Simulation summary

With r2SCAN meta-GGA, we obtain for ScCo2RhB (P4/mmm) a resistivity times mean free path along worst axis of 43.0 ×10⁻¹⁶ Ω m².

With r2SCAN meta-GGA, we obtain for TiTaFe<sub>2</sub> (P4/mmm) a resistivity times mean free path along worst axis of 10.3 ×10⁻¹⁶ Ω m² and a spin polarisation of current of 57 %.

With r2SCAN meta-GGA, we obtain for Fe<sub>3</sub>GaB (C2/m) a resistivity times mean free path along worst axis of 29.7 ×10⁻¹⁶ Ω m².

With r2SCAN meta-GGA, we obtain for Pt<sub>3</sub>CuSi<sub>5</sub> (C2/c) a resistivity times mean free path along worst axis of 18.4 ×10⁻¹⁶ Ω m².

With r2SCAN meta-GGA, we obtain for NbPd<sub>6</sub>Bi (P4/mmm) a resistivity times mean free path along worst axis of 15.4 ×10⁻¹⁶ Ω m².

Calculations on SrCu<sub>2</sub>BSe<sub>4</sub> (I-42m) with r2SCAN meta-GGA yield a resistivity times mean free path along worst axis of 33.7 ×10⁻¹⁶ Ω m².

With r2SCAN meta-GGA, we obtain for ScTi<sub>2</sub>ZnC (P4/mmm) a resistivity times mean free path along worst axis of 23.0 ×10⁻¹⁶ Ω m².

With r2SCAN meta-GGA, we obtain for CaFeNb2N4 (Cmcm) a resistivity times mean free path along worst axis of 139 ×10⁻¹⁶ Ω m².

With r2SCAN meta-GGA, we obtain for SrHf3N4 (P63/mmc) a resistivity times mean free path along worst axis of 24.5 ×10⁻¹⁶ Ω m².

With r²SCAN+rVV10, we obtain for Ba<sub>2</sub>SrPd (Immm) a resistivity times mean free path along worst axis of 57.8 ×10⁻¹⁶ Ω m².

With r2SCAN meta-GGA, we obtain for Sc8Ni2Ag (C2/m) a resistivity times mean free path along worst axis of 85.5 ×10⁻¹⁶ Ω m².

Calculations on Ni<sub>2</sub>IrSb<sub>6</sub> (P-31m) with r2SCAN meta-GGA yield a resistivity times mean free path along worst axis of 39.2 ×10⁻¹⁶ Ω m².

Calculations on Pd6AgGa (P4/mmm) with r2SCAN meta-GGA yield a resistivity times mean free path along worst axis of 9.43 ×10⁻¹⁶ Ω m².

With r2SCAN meta-GGA, we obtain for Zr<sub>3</sub>Ta<sub>2</sub>Ga<sub>3</sub> (P6<sub>3</sub>/mcm) a resistivity times mean free path along worst axis of 33.0 ×10⁻¹⁶ Ω m².

With r2SCAN meta-GGA, we obtain for SrIrB (Cmce) a resistivity times mean free path along worst axis of 99.3 ×10⁻¹⁶ Ω m².

With r2SCAN meta-GGA, we obtain for YIr<sub>3</sub>Al<sub>2</sub> (P6/mmm) a resistivity times mean free path along worst axis of 30.2 ×10⁻¹⁶ Ω m².

Calculations on SrSnTe<sub>3</sub> (Pnma) with r²SCAN+rVV10 yield a resistivity times mean free path along worst axis of 144 ×10⁻¹⁶ Ω m².

Calculations on BaSrPt<sub>2</sub>As<sub>2</sub> (P-3m1) with r²SCAN+rVV10 yield a resistivity times mean free path along worst axis of 65.6 ×10⁻¹⁶ Ω m².

With r2SCAN meta-GGA, we obtain for AgIn4Ga2 (Cc) a resistivity times mean free path along worst axis of 18.7 ×10⁻¹⁶ Ω m².

Calculations on Sr<sub>2</sub>Ag<sub>3</sub>Al (Cm) with r2SCAN meta-GGA yield a resistivity times mean free path along worst axis of 31.3 ×10⁻¹⁶ Ω m².

With r2SCAN meta-GGA, we obtain for Ag<sub>4</sub>Zn<sub>3</sub>Al (I4/mmm) a resistivity times mean free path along worst axis of 10.8 ×10⁻¹⁶ Ω m².

Calculations on Ca2Au4Ga3Sb (P-4m2) with r2SCAN meta-GGA yield a resistivity times mean free path along worst axis of 23.4 ×10⁻¹⁶ Ω m².

With r2SCAN meta-GGA, we obtain for ZrMoP (P-62m) a resistivity times mean free path along worst axis of 41.4 ×10⁻¹⁶ Ω m².

With r2SCAN meta-GGA, we obtain for Pr<sub>2</sub>Pt<sub>3</sub>Si<sub>5</sub> (Ibam) a resistivity times mean free path along worst axis of 50.7 ×10⁻¹⁶ Ω m².